PET-MAD-S 1.6 (machine-learned potential) predicts that the Br_Te defect in 1T-HfTe₂ (1 in 18) (remark: doubtful: it includes the strain energy of another functional's geometry) has an energy of substitution of -0.88 eV.
HSE06 predicts that the Ru_Ca defect in fluorite CaF₂ (1 in 8) (remark: doubtful: the cell's symmetry or starting geometry may have kept it from a lower structure) has an energy of substitution of 8.33 eV.
vdW-DF2 predicts that the Cd_Ag defect in AgScBaS₂Se (Cmcm) (1 in 6) (remark: doubtful: it includes the strain energy of another functional's geometry) has an energy of substitution of 0.55 eV.
SevenNet-0 (machine-learned potential) predicts that the Au_Cu defect (6-fold site) in Cu₄PtSr (P6̄m2) (1 in 24) has an energy of substitution of -0.42 eV.
PBEsol gives the Hf_La defect in TaLaBa₂O₆ (R3̄) (1 in 4) an energy of substitution of 0.61 eV.
BEEF-vdW gives the Zr_Ca defect (next to 6 Au and 2 Pd) in Au₅PdCa₆ (C2/m) (1 in 18) (remark: doubtful: it includes the strain energy of another functional's geometry) an energy of substitution of 0.78 eV.
SevenNet-0 (machine-learned potential) predicts that the As_Se defect (site 3 of 4) in WNbS₂Se₂ (P3m1) (1 in 16) (remark: doubtful: it includes the strain energy of another functional's geometry) has an energy of substitution of 0.65 eV.
PBEsol gives the Co_Ni defect in ZnCuNiZr (F4̄3m) (1 in 8) an energy of substitution of 0.46 eV.